Calculations on P63mc BeO(10-10) on Fm-3m PbS(100) with r2SCAN+rVV10 with HSE06 band edges yield a valence-band edge of BeO above that of PbS of -3.65 eV.